{"compound": "aminated monoclinic HfO2(001), with 3.8 bridging NH2 and 3.8 bridging OH per nm², after adding 3.8 HF per nm²", "system": "one impact of a neutral 25 eV Ar atom, 0° off-normal, 0 K slab, initial line of flight 0.12 Å from F (0.3 Å above z = 0) and 1.94 Å from Hf (0.8 Å below), depth z positive into the slab from the outermost host atom", "method": "r2SCAN molecular dynamics", "remark": "the total energy wasn't well conserved; one trajectory, not a mean", "substrate kinetic energy E_k at 292 fs [eV]": 7.66, "substrate kinetic energy E_k at 373 fs [eV]": 6.60}
{"compound": "bare silicon (100) with p(2×2) dimer buckling", "system": "one impact of a neutral 25 eV Ar atom, polar angle 75° from the surface normal, flight line 1.56 Å from Si at the top and 1.55 Å from Si 0.7 Å down from the top, slab temperature 0 K, depth = distance below the highest host atom, negative if above", "method": "r2SCAN molecular dynamics", "remark": "one trajectory, not a mean", "substrate kinetic energy E_k at 180.9 fs [eV]": 1.83, "substrate kinetic energy E_k at 223.4 fs [eV]": 2.06}
{"compound": "β-Si3N4(0001) with 6.0 NH2 and 6.0 NH per nm²", "system": "one impact of a neutral 25 eV Ar atom, incident along the normal, aimed at a point 0.1 Å from the highest Si atom, on a line that passes 0.52 Å from H 0.9 Å above the top and 0.98 Å from N at the top, slab at 0 K, depths below the host's highest atom, negative above it", "method": "r2SCAN molecular dynamics", "remark": "one trajectory, not a mean", "substrate kinetic energy E_k at 1.2 fs [eV]": 0.00, "substrate kinetic energy E_k at 7.1 fs [eV]": 0.00, "substrate kinetic energy E_k at 13 fs [eV]": 0.03, "substrate kinetic energy E_k at 19 fs [eV]": 0.97, "substrate kinetic energy E_k at 25.7 fs [eV]": 4.83, "substrate kinetic energy E_k at 34 fs [eV]": 8.32}
{"compound": "GaN(0001) with an Cl to top-Ga ratio of 3:4", "system": "one impact of a neutral 35 eV Ar atom, θ = 0°, impact point 0.1 Å from the topmost atom, Cl, trajectory 0.13 Å from Cl sitting 2.1 Å above the top and 0.40 Å from top-level Ga, T = 0 K, depth measured downward from the host's top atom, negative above it", "method": "r2SCAN molecular dynamics", "remark": "one trajectory, not a mean", "substrate kinetic energy E_k at 537.4 fs [eV]": 10.95}
{"compound": "α-quartz SiO₂(0001), geminal silanol density 9.7 nm⁻², loaded with 2.8 nm⁻² HF", "system": "one impact of a neutral 25 eV Ar atom, incident along the normal, on a line that passes 1.49 Å from H 2.4 Å above the top and 1.65 Å from O 1.6 Å above the top, slab at 0 K, depths below the host's highest atom, negative above it", "method": "r2SCAN molecular dynamics", "remark": "the total energy wasn't well conserved; one trajectory, not a mean", "substrate kinetic energy E_k at 1.2 fs [eV]": 0.00, "substrate kinetic energy E_k at 7.1 fs [eV]": 0.00, "substrate kinetic energy E_k at 13 fs [eV]": 0.01, "substrate kinetic energy E_k at 18.9 fs [eV]": 0.23, "substrate kinetic energy E_k at 25 fs [eV]": 1.48, "substrate kinetic energy E_k at 31.5 fs [eV]": 3.24}
{"compound": "bare W(110)", "system": "one impact of a neutral 5 eV H atom, incident along the normal, on a line that passes 0.87 Å from W at the top and 0.84 Å from W 2.1 Å below the top, slab at 0 K, depths below the host's highest atom, negative above it", "method": "r2SCAN molecular dynamics", "remark": "one trajectory, not a mean; leaves out the loss to the electrons, which may be larger", "substrate kinetic energy E_k at 81.6 fs [eV]": 0.02}